PF₅ in I4/m
functional: PET-OMat-S+D3(BJ) (machine-learned potential)
Voigt–Reuss–Hill shear modulus: 13.58 GPa
polycrystalline Young's modulus (Hill): 33.59 GPa
elastic tensor component C11: 15.49 GPa
elastic tensor component C12: 12.45 GPa
elastic tensor component C13: 4.48 GPa
elastic tensor component C33: 188.0 GPa